First-principles data

Ag4AsSe5 (#79); r2SCAN; plasma frequency 3.91 eV; rms Fermi velocity 4.79 ×10⁵ m/s; resistivity times mean free path 16.4 ×10⁻¹⁶ Ω m²; lowest plasma frequency 3.50 eV; highest plasma frequency 4.63 eV; resistivity times mean free path along best axis 12.6 ×10⁻¹⁶ Ω m²
Ca2Pd3Sn2 (#160); r2SCAN; plasma frequency 4.38 eV; rms Fermi velocity 5.07 ×10⁵ m/s; resistivity times mean free path 14.7 ×10⁻¹⁶ Ω m²; lowest plasma frequency 4.06 eV; highest plasma frequency 4.53 eV; resistivity times mean free path along best axis 14.1 ×10⁻¹⁶ Ω m²
Sc12RuAl3 (P4/mmm); r2SCAN; plasma frequency 1.78 eV; rms Fermi velocity 1.84 ×10⁵ m/s; resistivity times mean free path 30.8 ×10⁻¹⁶ Ω m²; lowest plasma frequency 1.62 eV; highest plasma frequency 1.85 eV; resistivity times mean free path along best axis 29.1 ×10⁻¹⁶ Ω m²
G-phase Ti6Ni7Al16; r2SCAN; plasma frequency 2.43 eV; rms Fermi velocity 3.08 ×10⁵ m/s; resistivity times mean free path 29.4 ×10⁻¹⁶ Ω m²
W2Mn5AlB2 (#127); r2SCAN; plasma frequency 2.86 eV; rms Fermi velocity 2.55 ×10⁵ m/s; resistivity times mean free path 16.4 ×10⁻¹⁶ Ω m²; lowest plasma frequency 2.12 eV; highest plasma frequency 3.94 eV; resistivity times mean free path along best axis 9.04 ×10⁻¹⁶ Ω m²
RuIrCu (#129); r2SCAN; plasma frequency 6.10 eV; rms Fermi velocity 4.99 ×10⁵ m/s; resistivity times mean free path 7.41 ×10⁻¹⁶ Ω m²; lowest plasma frequency 4.66 eV; highest plasma frequency 6.70 eV; resistivity times mean free path along best axis 6.14 ×10⁻¹⁶ Ω m²
Nb12Al3Sn (#47); r2SCAN; plasma frequency 3.05 eV; rms Fermi velocity 2.17 ×10⁵ m/s; resistivity times mean free path 12.7 ×10⁻¹⁶ Ω m²; lowest plasma frequency 2.94 eV; highest plasma frequency 3.23 eV; resistivity times mean free path along best axis 11.2 ×10⁻¹⁶ Ω m²
Pd4InSb12 (Im-3); r2SCAN+rVV10; plasma frequency 3.66 eV; rms Fermi velocity 4.70 ×10⁵ m/s; resistivity times mean free path 18.5 ×10⁻¹⁶ Ω m²
Ti2Zn3Ga3 (Pmmm); r2SCAN; plasma frequency 4.78 eV; rms Fermi velocity 6.63 ×10⁵ m/s; resistivity times mean free path 15.5 ×10⁻¹⁶ Ω m²; lowest plasma frequency 4.36 eV; highest plasma frequency 4.98 eV; resistivity times mean free path along best axis 13.7 ×10⁻¹⁶ Ω m²
NbMnCo (#74); r2SCAN; plasma frequency 3.30 eV; rms Fermi velocity 2.39 ×10⁵ m/s; resistivity times mean free path 11.7 ×10⁻¹⁶ Ω m²; lowest plasma frequency 3.19 eV; highest plasma frequency 3.40 eV; resistivity times mean free path along best axis 11.4 ×10⁻¹⁶ Ω m²
Au3Ga2 (#62); r2SCAN; plasma frequency 4.81 eV; rms Fermi velocity 8.07 ×10⁵ m/s; resistivity times mean free path 18.2 ×10⁻¹⁶ Ω m²; lowest plasma frequency 4.57 eV; highest plasma frequency 4.94 eV; resistivity times mean free path along best axis 17.3 ×10⁻¹⁶ Ω m²
SrAg2BS4 (#121); r2SCAN; plasma frequency 2.33 eV; rms Fermi velocity 3.13 ×10⁵ m/s; resistivity times mean free path 32.2 ×10⁻¹⁶ Ω m²; lowest plasma frequency 2.21 eV; highest plasma frequency 2.39 eV; resistivity times mean free path along best axis 30.6 ×10⁻¹⁶ Ω m²
MnCuAl (#129); r2SCAN; plasma frequency 4.41 eV; rms Fermi velocity 5.20 ×10⁵ m/s; resistivity times mean free path 13.9 ×10⁻¹⁶ Ω m²; lowest plasma frequency 3.47 eV; highest plasma frequency 4.82 eV; resistivity times mean free path along best axis 12.0 ×10⁻¹⁶ Ω m²
CaPd2Al10 (#63); r2SCAN; plasma frequency 3.80 eV; rms Fermi velocity 5.25 ×10⁵ m/s; resistivity times mean free path 19.5 ×10⁻¹⁶ Ω m²; lowest plasma frequency 2.70 eV; highest plasma frequency 4.48 eV; resistivity times mean free path along best axis 14.7 ×10⁻¹⁶ Ω m²
La8PdZn2 (#12); r2SCAN; plasma frequency 2.30 eV; rms Fermi velocity 2.50 ×10⁵ m/s; resistivity times mean free path 25.1 ×10⁻¹⁶ Ω m²; lowest plasma frequency 1.98 eV; highest plasma frequency 2.62 eV; resistivity times mean free path along best axis 19.3 ×10⁻¹⁶ Ω m²
TaAl (#63); r2SCAN; plasma frequency 4.85 eV; rms Fermi velocity 5.59 ×10⁵ m/s; resistivity times mean free path 13.3 ×10⁻¹⁶ Ω m²; lowest plasma frequency 4.45 eV; highest plasma frequency 5.56 eV; resistivity times mean free path along best axis 10.4 ×10⁻¹⁶ Ω m²
Ca2Mn2C3 (#12); r2SCAN; plasma frequency 2.16 eV; rms Fermi velocity 2.74 ×10⁵ m/s; resistivity times mean free path 30.5 ×10⁻¹⁶ Ω m²; lowest plasma frequency 1.14 eV; highest plasma frequency 3.13 eV; resistivity times mean free path along best axis 15.3 ×10⁻¹⁶ Ω m²
WPd5Ag2 (#139); r2SCAN; plasma frequency 3.40 eV; rms Fermi velocity 2.93 ×10⁵ m/s; resistivity times mean free path 14.4 ×10⁻¹⁶ Ω m²; lowest plasma frequency 2.51 eV; highest plasma frequency 3.77 eV; resistivity times mean free path along best axis 12.7 ×10⁻¹⁶ Ω m²
Sc3Ga4 (#139); r2SCAN; plasma frequency 4.25 eV; rms Fermi velocity 4.67 ×10⁵ m/s; resistivity times mean free path 13.7 ×10⁻¹⁶ Ω m²; lowest plasma frequency 4.11 eV; highest plasma frequency 4.53 eV; resistivity times mean free path along best axis 13.5 ×10⁻¹⁶ Ω m²
Sr3Pt7Zn2 (#166); r2SCAN; plasma frequency 3.17 eV; rms Fermi velocity 4.04 ×10⁵ m/s; resistivity times mean free path 21.0 ×10⁻¹⁶ Ω m²; lowest plasma frequency 2.45 eV; highest plasma frequency 3.48 eV; resistivity times mean free path along best axis 17.9 ×10⁻¹⁶ Ω m²
MnRuRhAl (#216); r2SCAN; plasma frequency 3.66 eV; rms Fermi velocity 3.80 ×10⁵ m/s; resistivity times mean free path 14.8 ×10⁻¹⁶ Ω m²
Ni4In2N (#139); r2SCAN; plasma frequency 3.71 eV; rms Fermi velocity 3.06 ×10⁵ m/s; resistivity times mean free path 12.6 ×10⁻¹⁶ Ω m²; lowest plasma frequency 2.29 eV; highest plasma frequency 4.24 eV; resistivity times mean free path along best axis 10.0 ×10⁻¹⁶ Ω m²
B2 TmZn; r2SCAN; plasma frequency 4.83 eV; rms Fermi velocity 5.10 ×10⁵ m/s; resistivity times mean free path 11.2 ×10⁻¹⁶ Ω m²
CoIr5 (#189); r2SCAN; plasma frequency 3.76 eV; rms Fermi velocity 3.02 ×10⁵ m/s; resistivity times mean free path 11.3 ×10⁻¹⁶ Ω m²; lowest plasma frequency 3.41 eV; highest plasma frequency 3.93 eV; resistivity times mean free path along best axis 10.5 ×10⁻¹⁶ Ω m²